Within PBEsol (partly with r2SCAN force constants) + T-matrix and Boltzmann transport, Pt on Al's site in wurtzite AlN (P63mc) (charge -3, Pt relaxed off the site, no free-carrier scattering, 1e20 defects/cm³, averaged over directions) (remark: the same calculation in r2SCAN missed its lab check on dopants that give free carriers) is found to have a phonon thermal conductivity at 300 K with the defect's mass mismatch but unchanged force constants of 111 W/(m K). A Na substitutional on Ga (NaGa) in ZnInGaO4 (R3m, rhombohedral) (ordered model, charge -2, no free-carrier scattering, averaged over directions) was studied in HSE06 (partly with r2SCAN force constants) + T-matrix and Boltzmann transport (remark: the same calculation in r2SCAN missed its lab check on dopants that give free carriers; the defect's scattering is probably a little low; the real, disordered material conducts heat much less well), where its lattice thermal conductivity at 300 K for a defect concentration of 1 × 10¹⁷ cm⁻³ equals 25.4 W/(m K), its kL (300 K, defect conc. 1e18 cm⁻³) equals 25.3 W/(m K), its κL at 300 K with 1 × 10¹⁹ defects/cm³ equals 24.9 W/(m K), its lattice heat conductivity for 1 × 10²⁰ defects per cubic centimetre at 300 K equals 21.9 W/(m K) and its kL (300 K, defect conc. 1e21 cm⁻³) equals 13.5 W/(m K). A La substitutional on Si (LaSi) in 4H-SiC (4H polytype, quasi-cubic (k) Si site, charge -1, no free-carrier scattering, averaged over directions) was studied in r2SCAN + T-matrix and Boltzmann transport (remark: this method missed its lab check on dopants that give free carriers; the defect's scattering is probably a little low; rough, as it's largely extrapolated to long waves), where its kL (300 K, defect conc. 1e21 cm⁻³) equals 36.5 W/(m K). Within PBEsol (partly with r2SCAN force constants) + T-matrix and Boltzmann transport, H in an interstitial position (H_i) in sapphire (Al2O3) (charge -1, no free-carrier scattering, 1e20 defects/cm³) (remark: the same calculation in r2SCAN missed its lab check on dopants that give free carriers; the defect's scattering is probably a little low) is found to have a κ_lat perpendicular to c at 300 K of 31.6 W/(m K) and a c-axis lattice thermal conductivity κL at 300 K of 32.3 W/(m K). A Li substitutional on In (LiIn) in cubic In2O3 (C2-symmetric In site, charge -2, no free-carrier scattering) was studied in HSE06 (partly with r2SCAN force constants) + T-matrix and Boltzmann transport (remark: the same calculation in r2SCAN missed its lab check on dopants that give free carriers; the defect's scattering is probably a little low; the change in the bonds probably reaches beyond the atoms calculated; rough, as an atom is too loosely held to be harmonic), where its lattice thermal conductivity at 300 K for a defect concentration of 1 × 10¹⁷ cm⁻³ equals 12.8 W/(m K), its kL (300 K, defect conc. 1e18 cm⁻³) equals 12.7 W/(m K), its κL at 300 K with 1 × 10¹⁹ defects/cm³ equals 12.3 W/(m K), its lattice heat conductivity for 1 × 10²⁰ defects per cubic centimetre at 300 K equals 10.0 W/(m K) and its kL (300 K, defect conc. 1e21 cm⁻³) equals 5.40 W/(m K). Within HSE06 (partly with r2SCAN force constants) + T-matrix and Boltzmann transport, a Fe substitutional on Ga (FeGa) in beta-Ga2O3 (C2/m, monoclinic) (octahedral Ga site, charge +2, 3 unpaired electrons, no free-carrier scattering, 1e20 defects/cm³, axes b < c < a) (remark: the same calculation in r2SCAN missed its lab check on dopants that give free carriers; the defect's scattering is probably a little low; leaves out scattering by the defect's spin or reorientation; the change in the bonds probably reaches beyond the atoms calculated) is found to have a lattice thermal conductivity κ_lat in the [100] direction at 300 K of 11.2 W/(m K), a lattice thermal conductivity along the b axis at 300 K of 17.3 W/(m K) and a lattice thermal conductivity κL along c* at 300 K of 14.8 W/(m K). Within HSE06 (partly with r2SCAN force constants) + T-matrix and Boltzmann transport, a Bi substitutional on Ga (BiGa) in zinc blende GaAs (F-43m, cubic) (neutral) (remark: the same calculation in r2SCAN missed its lab check; from a small supercell, whose images affect the defect strongly) is found to have a lattice thermal conductivity at 300 K for a defect concentration of 1 × 10¹⁷ cm⁻³ of 45.9 W/(m K), a kL (300 K, defect conc. 1e18 cm⁻³) of 43.8 W/(m K), a κL at 300 K with 1 × 10¹⁹ defects/cm³ of 35.5 W/(m K), a lattice heat conductivity for 1 × 10²⁰ defects per cubic centimetre at 300 K of 19.7 W/(m K) and a kL (300 K, defect conc. 1e21 cm⁻³) of 6.90 W/(m K). Within HSE06 (partly with r2SCAN force constants) + T-matrix and Boltzmann transport, a Fe substitutional on Mg (FeMg) in periclase (MgO) (charge +1, 5 unpaired electrons, no free-carrier scattering, 1e20 defects/cm³) (remark: the same calculation in r2SCAN missed its lab check on dopants that give free carriers; leaves out scattering by the defect's spin or reorientation) is found to have a phonon thermal conductivity at 300 K with the defect's mass mismatch but unchanged force constants of 47.9 W/(m K).